* p(2×2)-reconstructed clean Si(100) with buckled dimers, one impact of a neutral 25 eV Cl atom, normally incident on a substrate at 0 K, aimed 0.1 Å off the outermost silicon atom, along a line 0.10 Å from top-layer silicon and 1.82 Å from silicon 1.4 Å beneath the top, when the projectile experiences its largest force: RPBE on r2SCAN geometries (remark: not checked against measurements; one trajectory, not a mean) potential energy (relative to the slab at rest and the projectile far away) 10.11 eV